DFT results

crystal & symmetry & method & result \\
\hline
YScW$_2$C$_3$ & No. 8 & r2SCAN & lightness (L*) 72; CIELAB a* 2; CIELAB yellow-blue coordinate b* 9; chroma (C*$_{ab}$) 9 \\
SrCa$_2$LaTe$_4$ & No. 10 & r2SCAN+rVV10 & density of states at the Fermi level with spin-orbit coupling 0.30 per eV per atom \\